DFT results

Within ωB97X-D3(BJ), the product complex of the gas-phase silylation Ta((CH3)3CN)(N(CH3)2)3 + SiH2Cl2 → Ta((CH3)3CN)(N(CH3)2)2(SiHCl2) + HN(CH3)2 (singlet) is found to have a distance between the Ta and N atoms whose bond is broken in the reaction of 2.36 Å, a Mayer bond order of the Ta–N bond broken in the reaction of 0.39, a distance between the H and Si atoms whose bond is broken in the reaction of 2.85 Å, a Mayer bond order of the H–Si bond broken in the reaction of 0.00, a Ta–Si distance (bond formed in the reaction) of 2.62 Å and a Ta–Si Mayer BO (bond made in the reaction) of 0.88.